Computed values

Within mBEEF, WV4C5 (P-6m2, #187) (remark: doubtful: it includes the strain energy of another functional's geometry) is found to have an enthalpy of formation of -0.1 eV/atom.
Within LDA, HgSnSeTe (P3m1, #156) (remark: doubtful: it includes the strain energy of another functional's geometry) is found to have an enthalpy of formation of -0.1 eV/atom.
TiNbSi3C5 (P3m1, #156) was studied in HSE06, where its enthalpy of formation equals -0.1 eV/atom.
Within MACE-MPA-0 (machine-learned potential), BaMg2Au (R3m, #160) is found to have an enthalpy of formation of -0.4 eV/atom.
Within WC, Rb2LiBi (Cmcm, #63) is found to have an enthalpy of formation of -0.4 eV/atom.
Within PBEsol, Cu2Sn (P4/nmm, #129) is found to have an enthalpy of formation of 0.0 eV/atom.
Within HSE06, Rb2GaScO4 (P2/m) is found to have an enthalpy of formation of -2.2 eV/atom.
Within r2SCAN+SOC, ZrPt2Zn (P4/mmm, #123) is found to have an enthalpy of formation of -0.7 eV/atom.
Within MS0, Ag2In (C2/c) is found to have an enthalpy of formation of -0.1 eV/atom.
Within PBEsol, Rb2NaAlH6 (Fm-3m, #225) is found to have an enthalpy of formation of -0.3 eV/atom.
K2MgSiS4 (I-42m, #121) was studied in AM05, where its enthalpy of formation equals -1.1 eV/atom.
Within PBEsol, Sr3BrCl5 (Amm2, #38) is found to have an enthalpy of formation of -2.5 eV/atom.